Formula  Space group  Case  Functional  Remark  Result
ordered Sc0.5Al0.5N  #123  +3% equibiaxial strain in (100), other strain components zero  PBE  -  mean distance to the nearest neighbour 2.197 Å; shortest distance from Al to its first shell of neighbours 2.197 Å; longest distance from Al to its first shell of neighbours 2.239 Å
Ti2AgCu  P4mm  +1.12% shear strain between [001] and [100]  PBEsol  -  mean distance to the nearest neighbour 2.651 Å; shortest distance from Ag to its first shell of neighbours 2.662 Å; longest distance from Ag to its first shell of neighbours 3.241 Å
copper cobalt tin sulfide  #5  using the Cu2CoSnSe4 cell parameters  PBE  -  mean distance to the nearest neighbour 2.425 Å; mean distance from the S site to its 4 nearest neighbours 2.471 Å
CaCo2P2 (calcium cobalt phosphide)  #139  using the LaCo2P2 cell parameters  PBE  -  mean distance to the nearest neighbour 2.403 Å; mean distance from the Ca site to its 22 nearest neighbours 3.413 Å
Y2O3  R-3c  +1.5% biaxial strain in the (0001) plane, other dimensions held  PBE  -  mean distance to the nearest neighbour 2.273 Å; shortest distance from O to its first shell of neighbours 2.273 Å; longest distance from O to its first shell of neighbours 2.383 Å
Li2MnCoAs2 (lithium manganese cobalt arsenide)  #115  +1.6% strain along [100], no Poisson relaxation  PBE  doubtful  mean distance to the nearest neighbour 2.496 Å; shortest distance from Li to its first shell of neighbours 2.697 Å; longest distance from Li to its first shell of neighbours 2.852 Å
CaCu5-type Co5La  -  +2.4% equibiaxial strain in (11-20), other strain components zero  PBEsol  -  mean distance to the nearest neighbour 2.512 Å; shortest distance from Co to its first shell of neighbours 2.439 Å; longest distance from Co to its first shell of neighbours 2.543 Å
NbS7SeW3  #156  +1.6% strain along [11-20], no Poisson relaxation  r2SCAN+D3(BJ)  -  mean distance to the nearest neighbour 2.430 Å; shortest distance from S to its first shell of neighbours 2.406 Å; longest distance from S to its first shell of neighbours 2.454 Å
BaMnPbSb  Imm2  on the lattice of BaMnPbBi  PBE  -  mean distance to the nearest neighbour 3.116 Å; mean distance from the Sb site to its first shell of neighbours 3.301 Å
C3N5Nb6Zr2  #156  +3% equibiaxial strain in (0001), other strain components zero  PBE  -  mean distance to the nearest neighbour 2.306 Å; shortest distance from Nb to its first shell of neighbours 2.278 Å; longest distance from Nb to its first shell of neighbours 2.341 Å
Y3Ga2N5 (yttrium gallium nitride)  #12  using the Sc3Ga2N5 cell parameters  PBEsol  -  mean distance to the nearest neighbour 2.071 Å; mean distance from the Y site to its 6 nearest neighbours 2.239 Å
MoW2O9 (molybdenum tungsten oxide)  #65  +3% strain along [001], no Poisson relaxation  r2SCAN  -  mean distance to the nearest neighbour 1.913 Å; shortest distance from Mo to its first shell of neighbours 1.897 Å; longest distance from Mo to its first shell of neighbours 1.954 Å